The 193Ir Mössbauer spectrum of orthorhombic La₃Ir₃Ga₂ (space group Cmcm) was studied in r2SCAN meta-GGA, where its mean isomer shift δ with respect to metallic iridium equals 1.51 mm/s.

The 193Ir Mössbauer spectrum of monoclinic La₆Ir₃P (space group P2₁/m) was studied in r2SCAN meta-GGA, where its mean isomer shift δ with respect to metallic iridium equals 3.54 mm/s.

Within r2SCAN meta-GGA, the 193Ir Mössbauer spectrum of tetragonal La₂Ir₄GaP₃ (space group P4̄m2) is found to have a mean isomer shift δ with respect to metallic iridium of -0.20 mm/s.

The 193Ir Mössbauer spectrum of orthorhombic Mo₂Co₃Ir₃ (space group Amm2) was studied in r2SCAN meta-GGA, where its mean isomer shift δ with respect to metallic iridium equals 1.19 mm/s.

Within r2SCAN meta-GGA, the 193Ir Mössbauer spectrum of La2TiIr4Ge3 (space group P-4m2) is found to have a mean isomer shift δ with respect to metallic iridium of 0.41 mm/s.

Within r2SCAN meta-GGA, the 193Ir Mössbauer spectrum of tetragonal La₂RhIr₃Si₄ (space group P4̄m2) is found to have a mean isomer shift δ with respect to metallic iridium of -0.04 mm/s.

The 193Ir Mössbauer spectrum of orthorhombic Gd₂Ir₃Al₉ (space group Cmcm) was studied in r2SCAN meta-GGA, where its mean isomer shift δ with respect to metallic iridium equals 0.40 mm/s.

Within r2SCAN meta-GGA, the 193Ir Mössbauer spectrum of orthorhombic TaNb₃Ir₄ (space group Pmma) is found to have a mean isomer shift δ with respect to metallic iridium of 1.13 mm/s.